Calculated properties

## HfO₂:Ce (Pca2₁, Ce on 12.5% of cation sites), (001)-oriented film at +2% biaxial strain, single Hf₂₈Ce₄O₆₄ special quasirandom structure, lowest unconstrained polarization-switching path found for 32 formula units
DFT (LDA) results
remark: not checked against measurements; the path passes a structure below both polar states
activation barrier for ferroelectric switching: 22.5 meV per formula unit

## rutile TiO₂ (P4₂/mnm), magnesium–aluminum complex (Mg_Ti–Al_Ti), charge 0, spin 1/2, about C1 symmetry, nucleus: O with 3 Ti at 1.92 to 2.03 Å, 2.98 Å from the atom with the most spin
r2SCAN on HSE06 geometries results
remark: a lower, rearranged state exists
nuclear quadrupole coupling constant of ¹⁷O: 1.48 MHz
site spin magnetisation (Voronoi-cell integration): 0.042 electrons